Calculated properties

## a single Cu adatom on Ir(111)
DFT-PBEsol results
remark: the same calculation in r2SCAN+rVV10 missed its lab check on metal adatoms
energy change on adsorbing an isolated atom on the surface (negative if bound): -3.586 eV